monoclinic MgZn4SeS4 [Cm] was studied in DFT (LDA), where its hole mass (harmonic mean over directions) equals 0.391 m_e.

Within DFT (r2SCAN), orthorhombic Cd3HgSSe3 [Amm2] is found to have a hole mass (harmonic mean over directions) of 0.165 m_e, a shear modulus (Hill average) of 15.17 GPa, a Young's modulus (Hill average) of 41.57 GPa, an energy of mixing from Cd4SSe3 and Hg4SSe3 in the Amm2 structure of 7.042 meV/atom, a Poisson's ratio (Hill average) of 0.370 and a longitudinal speed of sound in a polycrystal of 3.520 km/s.

Within MVS, a sheet of LiO2Cl [P42/ncm] (3 layers) is found to have a hole mass (harmonic mean over directions) of 3.205 m_e.

K2Li3AgV2O8 [P-4] was studied in optB88-vdW (remark: doubtful), where its hole mass (harmonic mean over directions) equals 5.334 m_e.

MoTlOCl4 [C2] was studied in MS-PBEl, where its hole mass (harmonic mean over directions) equals 1.138 m_e and its largest spin moment on one atom equals 0.824 μB.

Nb2O5 [Pmmn] was studied in rVV10, where its hole mass (harmonic mean over directions) equals 2.217 m_e.

Within DFT-PBEsol, ScVO4 [P2/c] is found to have a hole mass (harmonic mean over directions) of 1.346 m_e, a shear modulus (Hill average) of 56.39 GPa, a Young's modulus (Hill average) of 151.5 GPa, a Poisson's ratio (Hill average) of 0.343 and a longitudinal speed of sound in a polycrystal of 7.320 km/s.

monoclinic MgAu2F8 [C2/m] was studied in r²SCAN+rVV10 (remark: doubtful), where its hole mass (harmonic mean over directions) equals 5.113 m_e.

HfZr4Se10 [C2/m] was studied in r²SCAN+D3(BJ)-ATM, where its hole mass (harmonic mean over directions) equals 0.561 m_e.

trigonal Mg2HgZnTe4 [P3m1] was studied in DFT-PBEsol, where its hole mass (harmonic mean over directions) equals 0.178 m_e.

monoclinic InAlGa4PAs5 [Cm] was studied in DFT (r2SCAN), where its hole mass (harmonic mean over directions) equals 0.155 m_e and its energy of mixing from InAl5PAs5 and InGa5PAs5 in the Cm structure equals -0.113 meV/atom.

monoclinic La2YScO6 [P2_1/c] was studied in DFT-PBEsol, where its hole mass (harmonic mean over directions) equals 1.786 m_e and its energy of mixing from LaScO3 and LaYO3 in the Pnma structure equals 11.75 meV/atom.

monoclinic Y2TaNbO8 [P2] was studied in DFT-PBEsol (remark: doubtful), where its hole mass (harmonic mean over directions) equals 1.761 m_e.

Within r²SCAN+D3(BJ), triclinic Sb2SnSe5 [P1] (remark: doubtful) is found to have a hole mass (harmonic mean over directions) of 1.110 m_e.

triclinic LiNaPb2BrCl5 [P1] was studied in DFT (r2SCAN), where its hole mass (harmonic mean over directions) equals 2.180 m_e and its energy of mixing from LiNaPb2Cl6 and LiNaPb2Br6 in the R3 structure equals 0.580 meV/atom.

LiLuSeS [P1] was studied in DFT-PBEsol, where its hole mass (harmonic mean over directions) equals 0.620 m_e, its shear modulus (Hill average) equals 33.09 GPa, its Young's modulus (Hill average) equals 81.52 GPa, its highest zone-centre vibration of the computed cell equals 287.6 cm⁻¹, its energy of mixing from LiLuS2 and LiLuSe2 in the R-3m structure equals 5.979 meV/atom and its Poisson's ratio (Hill average) equals 0.232.